r2SCAN gives O_i in a stack of amorphous Al2O3 between Mo(110) electrodes at 6.2 excess O per square nanometre (3.3 Å deep in the electrode from interface 1, areal density 8.9×10¹³ cm⁻²) (remark: one site in one model) a nearest-neighbor distance of the O atom, to Mo of 2 Å and a Q_Bader(O) of -1.29 e.